When a neutral Bi-on-Ge antisite (site 1 of 2) in Ge2BiSbSe5 (Cm) (36-atom cell, from the pure elements) is calculated with PET-OMat-S (machine-learned potential), the ΔE$_f$ is -0.12 eV.